Formula & Space group & Case & Method & Remark & Result \\
\hline
a-In–Ga–Zn–O with cation ratio In:Ga:Zn = 1:1:4 & - & O atom (bonded to 1 Ga and 3 Zn; 3.53 Å from the defect) at interstitial H (charge -1; as H on metal; nearest metals Zn at 1.7 Å, Zn at 1.8 Å, Zn at 2.4 Å, Zn at 2.6 Å and Zn at 2.6 Å) & HSE06 on r2SCAN geometries & such values missed their lab check; a learned potential made the glass; usually not the lowest form at this charge & electric quadrupole coupling constant C_Q of the O-17 nucleus -2.57 MHz \\
Y+Ta co-substituted HfO2 with the tetragonal P42/nmc structure (cation-site fractions: 12.5% Y, 12.5% Ta) & - & zero pressure, one Hf24Y4Ta4O64 SQS & r2SCAN & not checked against measurements; the tetragonal cell is distorted, and is tetragonal only on average & one third of the trace of the optical dielectric tensor 4.73 \\
MoOBr2 bound to the (001) face of β-Mo2N terminated by both molybdenum and nitrogen & - & - & detailed balance with unit sticking on rev-vdW-DF2 & this method missed its lab check on binding energies; some starts fell apart, so it may be short-lived & log10 k_des (s⁻¹) at 200 °C -32.1; log10 k_des (s⁻¹) at 300 °C -23.2; log10 k_des (s⁻¹) at 400 °C -17.0 \\
Mo & Im-3m & W on Mo's site & PBEsol on r2SCAN geometries & not checked against measurements & solution energy of W relative to bulk W -0.01 eV \\
amorphous InGaZnO4 generated with a cooling rate of 3 K/ps & - & O atom (neighbours Zn at 1.95 Å (which has 4 O), In at 2.01 Å (4 O), In at 2.09 Å (5 O)), quenched, defect-free, sample ID 2 & LAK ΔSCF on r2SCAN geometries & not checked against measurements; a learned potential made the glass & core-electron binding energy shift ΔCEBE of O 1s from the O mean in the defect-free film -0.25 eV \\
(0001)-oriented β-Si3N4 with surface concentrations of 6.0 × 10¹⁴ NH2/cm² and 6.0 × 10¹⁴ NH/cm² & - & C atom (in C2H6Ga; bonded to 3 H and Ga; one of 2 alike) of the adsorbed product of the step N-H* + GaMe3 → N-GaMe2* + CH4, θ = 0.67 nm⁻² & r2SCAN ΔSCF on r2SCAN+rVV10 geometries & its lab check passed, but had no case like this; the product may have lower forms & C 1s core-level binding energy (CLBE, from the surface's pre-adsorption vacuum level, aligned to one measured peak) 288.47 eV \\
rhombohedral AlF3 & - & point defect B_F & r2SCAN & this charge state isn't settled & r_min(B–F), charge state q = +4 1.40 angstrom; magnitude of the B displacement from its lattice site for defect charge +4 2.10 angstrom; r_min(B–F), charge state q = +2 1.36 angstrom; magnitude of the B displacement from its lattice site for defect charge +2 1.43 angstrom; r_min(B–F), charge state q = +1 1.40 angstrom; magnitude of the B displacement from its lattice site for defect charge +1 0.88 angstrom \\
bixbyite In2O3 & Ia-3 & F_O–F_i pair, charge +1, spin 1/2, about C1 symmetry, nucleus: In with 6 O at 2.08 to 2.26 Å, 2.16 Å from the atom with the most spin & DD-PBE0 on HSE06 geometries & - & ¹¹⁵In nuclear quadrupole coupling constant 237 MHz; N↑ − N↓ in the atom's Voronoi cell -0.009 electrons \\